Simulation summary

r2SCAN predicts that Sn₂LaKO₆ (P4/mmm, #123) has a bulk modulus of 168 GPa.
PET-MAD-S 1.6 (machine-learned potential) predicts that Al₅AgTe₈ (F-43m, #216) has a bulk modulus of 55 GPa.